| formula | space group | functional | result |
|---|---|---|---|
| GaAl₃Sb₂As₂ | #115 | PBEsol | C13 46.17 GPa; C33 89.29 GPa; C44 42.90 GPa; Poisson's ratio (Hill) 0.268; Vickers hardness (empirical model) 5.117 GPa; v_L (polycrystal) 4.942 km/s |
| SrAgTeF | #129 | PBEsol | C13 42.47 GPa; C33 59.97 GPa; C44 27.41 GPa; Poisson's ratio (Hill) 0.310; v_L (polycrystal) 3.607 km/s; polycrystalline shear wave velocity 1.893 km/s |